DFT results

crystal; case; functional; remark; formation energy (against SiH4(g), HCl(g) and H2(g)) [eV]; change in adsorption energy from the clean surface (positive if weaker) [eV]
SiH₂Cl surface species on the silicon termination of C54-TiSi₂(111) with N(CH₃)₂ preadsorbed at an areal density of 3.7 nm⁻²; 1.36 nm² cell; RPBE//rev-vdW-DF2; "the same calculation in rev-vdW-DF2 missed its lab check on clean surfaces; the layer rearranges into a higher form than its reference, and a lower one may exist"; -0.11; 0.57